Simulation summary

GeHfNZr in No. 160 was studied in PBEsol, where its D_calc equals 9.665 g/cc, its mean nearest-neighbor separation equals 2.376 Å, its a equals 3.242 Å, its c-axis lattice parameter equals 20.18 Å and its mean bond length between the Ge site and its 6 nearest neighbours equals 2.841 Å.

CdCo3O4 in No. 6 was studied in PBEsol (remark: not the ground state), where its D_calc equals 6.131 g/cc, its mean nearest-neighbor separation equals 1.949 Å, its a equals 5.352 Å, its lattice parameter b equals 3.198 Å, its c-axis lattice parameter equals 5.591 Å and its β angle of the conventional unit cell equals 90.74 degrees.

Within PBE+D3(BJ), TaPtTe4 in C2/m is found to have a D_calc of 9.400 g/cc, a mean nearest-neighbor separation of 2.736 Å, an a of 13.51 Å, a lattice parameter b of 3.828 Å, a c-axis lattice parameter of 6.942 Å and a β angle of the conventional unit cell of 119.3 degrees.

F2OPb2 in No. 65 was studied in r2SCAN, where its D_calc equals 8.741 g/cc, its mean nearest-neighbor separation equals 2.476 Å, its a equals 4.057 Å, its lattice parameter b equals 13.59 Å, its c-axis lattice parameter equals 3.229 Å and its mean bond length between the Pb site and its 6 nearest neighbours equals 2.548 Å. As measured, F2OPb2 (phase not stated) has a density of 8.16 g/cm³ (tetragonal).

MgTe2Zn in No. 156 was studied in PBE, where its D_calc equals 4.475 g/cc, its mean nearest-neighbor separation equals 2.716 Å, its a equals 4.473 Å, its c-axis lattice parameter equals 7.385 Å and its mean bond length between the Mg site and its 4 nearest neighbours equals 2.788 Å.

AlGa2InO6 in No. 8 was studied in PBE, where its D_calc equals 5.347 g/cc, its mean nearest-neighbor separation equals 1.882 Å, its a equals 11.55 Å, its lattice parameter b equals 3.166 Å, its c-axis lattice parameter equals 6.767 Å and its β angle of the conventional unit cell equals 108.8 degrees.

AlGaN2 in No. 26 was studied in LDA, where its D_calc equals 4.846 g/cc, its mean nearest-neighbor separation equals 1.897 Å, its a equals 3.124 Å, its lattice parameter b equals 10.82 Å and its c-axis lattice parameter equals 5.056 Å.

Ag3Au2PdSn2 in No. 6 was studied in PBE, where its D_calc equals 11.69 g/cc, its mean nearest-neighbor separation equals 2.923 Å, its a equals 5.196 Å, its lattice parameter b equals 4.783 Å, its c-axis lattice parameter equals 6.067 Å and its β angle of the conventional unit cell equals 90.43 degrees.

CaSrHf2O6 in P4/mmm was studied in PBEsol, where its D_calc equals 7.104 g/cc, its mean nearest-neighbor separation equals 2.208 Å, its a equals 5.769 Å, its c-axis lattice parameter equals 4.079 Å and its mean bond length between the Hf site and its 6 nearest neighbours equals 2.040 Å.

Within PBEsol, CdSe2Zn in No. 160 is found to have a D_calc of 5.547 g/cc, a mean nearest-neighbor separation of 2.489 Å, an a of 4.129 Å, a c-axis lattice parameter of 20.42 Å and a mean bond length between the Se site and its 4 nearest neighbours of 2.539 Å.

Within PBE, In2NaSr in No. 225 (-0.8% uniaxial strain parallel to [110]) is found to have a D_calc of 4.626 g/cc, a mean nearest-neighbor separation of 3.403 Å, a shortest bond length from In to its first coordination sphere of 3.401 Å, a largest In–ligand distance in the first coordination shell of 3.421 Å and an average Poisson strain of 0.284 %.

Within PBE, zinc-blende GaSb in F-43m (+1.5% biaxial strain in the (110) plane) is found to have a D_calc of 5.183 g/cc, a mean nearest-neighbor separation of 2.702 Å, a shortest bond length from Ga to its first coordination sphere of 2.702 Å, a largest Ga–ligand distance in the first coordination shell of 2.721 Å and an ε_zz (z normal to the (110) plane) of -0.755 %. In experiments on unstrained GaSb (zincblende, F-43m), the density is 5.614 g/cm³.